Simulation summary

r2SCAN meta-GGA predicts that AgH2OCl in Pmma has an energy of formation of -0.82 eV per atom.
OFR2 predicts that triclinic Sb₂SnTeSe₄ in No. 1 (remark: doubtful: it includes the strain energy of another functional's geometry) has an energy of formation of -0.16 eV per atom.
DFT-LDA gives monoclinic NaH₂I in No. 11 an energy of formation of -0.77 eV per atom.
DFT-LDA predicts that L21 AlVMn₂ has an energy of formation of -0.30 eV per atom.
SevenNet-0 (machine-learned potential) gives monoclinic PdAg₃PtNb in No. 12 an energy of formation of -0.14 eV per atom.
r2SCAN meta-GGA gives rhombohedral Sn₂Ge₃S₂Se₃ in No. 160 an energy of formation of -0.25 eV per atom.
r2SCAN meta-GGA gives tetragonal Zn₄Au₅Ge in No. 123 an energy of formation of -0.11 eV per atom.
HSE06 hybrid DFT gives trigonal Hg₂MgTe₃ in No. 164 (remark: doubtful: it includes the strain energy of another functional's geometry) an energy of formation of -0.31 eV per atom.
LAK gives rhombohedral Cu₁₂Si₅ in No. 155 (remark: doubtful: it includes the strain energy of another functional's geometry) an energy of formation of 0.07 eV per atom.
SevenNet-0 (machine-learned potential) predicts that monoclinic AlAu₃Pd₃Ni in No. 15 has an energy of formation of -0.31 eV per atom.
BLYP gives monoclinic Ir₂Sb₃N in No. 4 (remark: doubtful: it includes the strain energy of another functional's geometry) an energy of formation of 0.27 eV per atom.
GGA-PBEsol predicts that tetragonal V₂NbO₆ in No. 136 has an energy of formation of -2.57 eV per atom.
r²SCAN+D3(BJ)-ATM gives monoclinic C₁₃H₉BrN₂O₂Se in No. 14 an energy of formation of -0.08 eV per atom.
WC predicts that tetragonal Zn₃Cd₂Te₅ in No. 119 has an energy of formation of -0.28 eV per atom.
r2SCAN meta-GGA gives AgBGeO4 in I-4 an energy of formation of -1.72 eV per atom.
MACE-MPA-0 (machine-learned potential) predicts that tetragonal Cd₂GeS₄ in No. 121 has an energy of formation of -0.51 eV per atom.
GGA-PBEsol gives tetragonal Zn₃HgSe₄ in No. 115 an energy of formation of -0.54 eV per atom.
r²SCAN+SOC gives monoclinic Zr₂HfBa₃P₆ in No. 12 an energy of formation of -1.35 eV per atom.
DFT-LDA gives trigonal RuV₂ in No. 164 (remark: doubtful: it includes the strain energy of another functional's geometry) an energy of formation of -0.22 eV per atom.
PBEsol+D3 predicts that orthorhombic SnCdO₂ in No. 31 (remark: doubtful: it includes the strain energy of another functional's geometry) has an energy of formation of -1.09 eV per atom.
DFT-LDA predicts that tetragonal Zn₃CoTi₄ in No. 123 (remark: doubtful: it includes the strain energy of another functional's geometry) has an energy of formation of -0.26 eV per atom.
GGA-PBEsol predicts that hexagonal Zn₃Ga₂NiLu₃ in No. 189 has an energy of formation of -0.51 eV per atom.
RPA@r²SCAN gives orthorhombic CuSi in No. 71 an energy of formation of 0.12 eV per atom.
PET-OMat-S (machine-learned potential) predicts that Sc5Ni in C2/m has an energy of formation of -0.13 eV per atom.
r²SCAN+rVV10 predicts that triclinic C₂₂H₂₄Te₄ in No. 2 has an energy of formation of 0.02 eV per atom.
PET-OMat-S (machine-learned potential) predicts that monoclinic Pd₄CoFeSi₁₀ in No. 12 has an energy of formation of -0.13 eV per atom.
r²SCAN+rVV10 predicts that monoclinic Zn₃Cd₂Mg₃O₈ in No. 8 (remark: doubtful: it includes the strain energy of another functional's geometry) has an energy of formation of -2.01 eV per atom.
r2SCAN meta-GGA gives orthorhombic Ga₄Cu₂YCa in No. 38 an energy of formation of -0.49 eV per atom.
DFT-LDA predicts that tetragonal SnIr₂B₂ in No. 139 (remark: doubtful: it includes the strain energy of another functional's geometry) has an energy of formation of -0.10 eV per atom.
DFT-LDA gives cubic CoRuZrGe in No. 216 an energy of formation of -0.46 eV per atom.
r²SCAN+D3(BJ) gives triclinic C₆H₁₂N₂S₄ in No. 2 an energy of formation of -0.13 eV per atom.
PET-OMAD-S (machine-learned potential) gives triclinic WNbB₂ in No. 1 (P1-ordered, unlike-pair fraction 55%) an energy of formation of -0.65 eV per atom.